Calculated properties

Within r2SCAN, harmonic, TcTa3 [P4/mmm, No. 123] (element: Tc) is found to have a square root of the one-axis MSD of technetium atoms at 298 K calculated with the r²SCAN functional of 0.052 Å.